compound & symmetry & case & functional & calculated electronic band gap [eV] & expt. \\
\hline
1T-NbTe$_2$ & P-3m1 & nanosheet, 1 layer thick & HSE06+D3(BJ) & 0.00 & bulk NbTe2 (phase not stated): band gap = 0 eV (metallic, no gap) \\
GeBiTe3 & P-31m & sheet, 2 layers & GW (G0W0 from r2SCAN) & 1.53 & - \\
trigonal Ni$_2$AgIn$_2$(11-20) slab & P3m1 & thickness t = 4.3 Å & HSEsol & 0.00 & - \\
monoclinic NaAlSe$_2$(001) slab & C2/m & thickness t = 16.9 Å & HSE06 & 3.63 & - \\